Calculated properties

With PBEsol, we obtain for Li2CdTl in F-43m, No. 216 a formation energy of -0.3 eV/atom.
With r2SCAN, we obtain for CaMgSn2O6 in R3, No. 146 a formation energy of -2.4 eV/atom.
Calculations on CsSrSbBr6 in P312 with HSE06 yield a formation energy of -1.6 eV/atom.
With r2SCAN, we obtain for Al5NP3As in Imm2 (remark: doubtful: it includes the strain energy of another functional's geometry) a formation energy of -0.7 eV/atom.
With PBEsol, we obtain for Mg2AlNb6C3 in Cm, No. 8 (remark: doubtful: it relaxed to a cell whose proportions differ from the given one's by over 8%) a formation energy of -0.4 eV/atom.
Calculations on ordered Cs0.6Rb0.4I in C2/m, No. 12 with LDA (remark: doubtful: it includes the strain energy of another functional's geometry) yield a formation energy of -1.8 eV/atom.
Calculations on a sheet of HfNbS2Te2 in P2/m (1 layer) with PBEsol (remark: doubtful: it includes the strain energy of another functional's geometry) yield a formation energy of -0.9 eV/atom.
With PBEsol, we obtain for bismite (bismuth oxide) a formation energy of -1.3 eV/atom. In the lab, it shows a formation enthalpy of -573.9 kJ/mol.
With PET-OMAD-S (machine-learned potential), we obtain for PdZn5 in P-62m, No. 189 a formation energy of -0.3 eV/atom.
With r2SCAN, we obtain for Sc2MnGe2 in P4/mbm (remark: not the ground state) a formation energy of -0.8 eV/atom.
With optPBE-vdW, we obtain for ordered MgZr0.75Ti0.25O3 in P-1, No. 2 (remark: doubtful: it includes the strain energy of another functional's geometry) a formation energy of -3.3 eV/atom.
With PET-OMAD-S (machine-learned potential), we obtain for In4GaAsSb4 in R3m a formation energy of -0.1 eV/atom.
With HSE06, we obtain for Sr2Pt2Pd2P3 in I-4m2, No. 119 (remark: doubtful: it includes the strain energy of another functional's geometry) a formation energy of -1.1 eV/atom.
Calculations on MgBi2 in C2/m with vdW-DF3-opt2 (remark: doubtful: it includes the strain energy of another functional's geometry) yield a formation energy of -0.1 eV/atom.
Calculations on ordered TaNbSe1.5S1.5 in Pm, No. 6 with r2SCAN yield a formation energy of -1.1 eV/atom.
With r²SCAN+rVV10+SOC, we obtain for ordered Mg0.2Cd0.2Zn0.6Te in Cm, No. 8 (remark: doubtful: it includes the strain energy of another functional's geometry) a formation energy of -0.6 eV/atom.
With r2SCAN, we obtain for La2SeSO2 in Cmc21, No. 36 (remark: doubtful: it includes the strain energy of another functional's geometry) a formation energy of -2.9 eV/atom.
With r²SCAN+rVV10, we obtain for ordered Mo0.25W0.75Te2 in Imm2, No. 44 a formation energy of -0.1 eV/atom.
Calculations on Y3ScAl4O12 in Pm with PBEsol yield a formation energy of -3.4 eV/atom.
With OFR2, we obtain for Pt8Sb in I4/mmm (remark: doubtful: it includes the strain energy of another functional's geometry) a formation energy of -0.1 eV/atom.
With vdW-DF2, we obtain for Ta4CN3 in P-6m2, No. 187 (remark: doubtful: it includes the strain energy of another functional's geometry) a formation energy of -0.8 eV/atom.
Calculations on TaNb3Mo in P-1 with HSE06 (remark: doubtful: it includes the strain energy of another functional's geometry) yield a formation energy of -0.1 eV/atom.
With r2SCAN, we obtain for Ga2Al3BSb4As2 in Cm, No. 8 a formation energy of -0.1 eV/atom.
With PBEsol, we obtain for ordered In0.2Ga0.8P in R3m, No. 160 a formation energy of -0.3 eV/atom.
Calculations on Hf3Mo2Pd in Cmmm, No. 65 with PBEsol yield a formation energy of -0.3 eV/atom.
With r2SCAN, we obtain for ordered Hf0.5Zr0.5Zn2 in Immm, No. 71 a formation energy of -0.3 eV/atom.
With r²SCAN+D3(BJ), we obtain for La3InSn3 in C2/m, No. 12 a formation energy of -0.8 eV/atom.
Calculations on Ta2Re3W2 in Cm, No. 8 with r²SCAN+SOC (remark: doubtful: it includes the strain energy of another functional's geometry) yield a formation energy of -0.2 eV/atom.
With r²SCAN+D3(BJ), we obtain for SiSbTe3 in R-3, No. 148 a formation energy of -0.1 eV/atom.
Calculations on Nb4NiPt3 in Fmm2, No. 42 with r2SCAN yield a formation energy of -0.5 eV/atom.
With r²SCAN+rVV10, we obtain for Ca2MnBiO6 in C2/m, No. 12 (remark: not the ground state) a formation energy of -2.3 eV/atom.
With MACE-MPA-0 (machine-learned potential), we obtain for Ti6AsPO in Cm, No. 8 a formation energy of -1.2 eV/atom.